{"compound": "C15 ScNi2", "method": "GGA-PBEsol", "remark": "doubtful: the average over energy may be far from the value at the Fermi level itself, and can even change the other way", "density of electronic states g(E) within roughly 0.4 eV on either side of the Fermi level [states/eV per atom]": 0.803}
{"compound": "Sr2ZnPBi", "space_group": "P-1", "system": "Sb on the Bi site (Sb_{Bi}), on 1 of 6 sublattice sites", "method": "DFT-LDA", "calculated maximum gap around the Fermi energy [eV]": 0.235, "calculated energy gap between occupied and unoccupied states [eV]": 0.235}